DFT results

When a 4-layer stack of BN in Ab Bc Ca Ab stacking (stacking listed bottom to top, anions in uppercase) is calculated with LDA (remark: not checked against measurements), the lattice constant (fixed at the lone layer's) is 2.489 Å, the electrostatic potential step (vacuum above minus below) is 446.1 mV and the out-of-plane 2D polarization (positive upward) is 3.950 pC/m.
We ran LDA on a 5-layer stack of MoS2 in AbA BcB CaC AcA BaB stacking (stacking listed bottom to top, anions in uppercase) (remark: not checked against measurements) and found that its lattice constant (fixed at the lone layer's) is 3.120 Å, its electrostatic potential step (vacuum above minus below) is -83.1 mV and its out-of-plane 2D polarization (positive upward) is -0.736 pC/m.
We ran rev-vdW-DF2 on a stack of MoS2, WS2 and MoS2 (bottom to top) in AbA BaB AbA stacking (sites lettered from the bottom, anions in capitals, strained to a common lattice) (remark: not checked against measurements) and found that its lattice constant is 3.166 Å, its interlayer binding energy (per interface) is 22.70 meV/Å², its electrostatic potential step (vacuum above minus below) is 0.0 mV and its out-of-plane 2D polarization (positive upward) is 0.000 pC/m.
When a 4-layer WSe2 vdW stack with AbA/BcB/CaC/AcA interlayer registry (stacking listed bottom to top, anions in uppercase) is calculated with LDA (remark: not checked against measurements), the lattice constant (fixed at the lone layer's) is 3.252 Å, the electrostatic potential step (vacuum above minus below) is -131.7 mV and the out-of-plane 2D polarization (positive upward) is -1.166 pC/m.